{"formula": "diamond cubic Si", "sg": "Fd-3m", "case": "Ge on Si's site next to a vacancy of Si, charge +1, spin 1/2, about Cs symmetry, nucleus: Si with 3 Si at 2.34 to 2.37 Å and 1 Ge at 2.40 Å, 5.99 Å from the atom with the most spin", "xc": "DD-PBE0 on HSE06 geometries", "remark": "sensitive to the k-mesh; the isotropic part lacks core polarization", "²⁹Si isotropic hyperfine coupling constant [MHz]": -13.3, "anisotropic ²⁹Si hyperfine constant b (A∥ = a + 2b) [MHz]": -4.05}